PtY$_{6}$Se$_{5}$ [C2/m, no. 12] by r²SCAN → imaginary part of the dielectric constant due to interband transitions at 3 eV 3.3, imaginary part of the dielectric constant due to interband transitions at 5 eV 7.3
PdRh$_{3}$La$_{2}$Sb$_{4}$ [P$\bar{4}$m2, no. 115] by r²SCAN → imaginary part of the dielectric constant due to interband transitions at 3 eV 10, imaginary part of the dielectric constant due to interband transitions at 5 eV 7.6
RuYSb [Pnma, no. 62] by r²SCAN → imaginary part of the dielectric constant due to interband transitions at 0.5 eV 26, imaginary part of the dielectric constant due to interband transitions at 0.75 eV 29, imaginary part of the dielectric constant due to interband transitions at 1 eV 29, imaginary part of the dielectric constant due to interband transitions at 1.25 eV 25, imaginary part of the dielectric constant due to interband transitions at 1.5 eV 19, imaginary part of the dielectric constant due to interband transitions at 2 eV 15
SnGa$_{10}$Ag$_{2}$ [Fmmm, no. 69] by r²SCAN → imaginary part of the dielectric constant due to interband transitions at 3 eV 7.7, imaginary part of the dielectric constant due to interband transitions at 5 eV 2.2
Ca2Au7Ge [P-4m2] by r²SCAN → imaginary part of the dielectric constant due to interband transitions at 0.5 eV 106, imaginary part of the dielectric constant due to interband transitions at 0.75 eV 60, imaginary part of the dielectric constant due to interband transitions at 1 eV 47, imaginary part of the dielectric constant due to interband transitions at 1.25 eV 26, imaginary part of the dielectric constant due to interband transitions at 1.5 eV 19, imaginary part of the dielectric constant due to interband transitions at 2 eV 10
InZrRu$_{2}$ [Fm$\bar{3}$m, no. 225] by r²SCAN → imaginary part of the dielectric constant due to interband transitions at 3 eV 21, imaginary part of the dielectric constant due to interband transitions at 5 eV 10
Sc3PdPtIn3 [P-6] by r²SCAN → imaginary part of the dielectric constant due to interband transitions at 3 eV 13, imaginary part of the dielectric constant due to interband transitions at 5 eV 8.3
ZnFe [Pmma, no. 51] by r²SCAN → imaginary part of the dielectric constant due to interband transitions at 0.5 eV 66, imaginary part of the dielectric constant due to interband transitions at 0.75 eV 46, imaginary part of the dielectric constant due to interband transitions at 1 eV 31, imaginary part of the dielectric constant due to interband transitions at 1.25 eV 23, imaginary part of the dielectric constant due to interband transitions at 1.5 eV 22, imaginary part of the dielectric constant due to interband transitions at 2 eV 26